Calculated properties

## ordered Mo0.25W0.75S2, 2D sheet
LDA results
remark: doubtful: the cell and its end members may not have kept one structure
energy of mixing from MoS2 and WS2 as such sheets: -1.447 meV/atom